Within HSE06 ΔSCF on r²SCAN geometries, the Bi<sub>Ge</sub>-Sn<sub>Ge</sub> associate in diamond-cubic Ge (at the measured lattice, charge +1, atom: Bi with 3 Ge at 2.67 to 2.68 Å and 1 Sn at 2.81 Å, part of the defect) (remark: such values missed their lab check, which had only other elements; one k-point can split like atoms by about 0.3 eV; the frozen core may make Bi's shifts too large) is found to have a Bi 4f core-level binding energy shift relative to substitutional Bi on the Ge site in charge state +1 of -0.09 eV.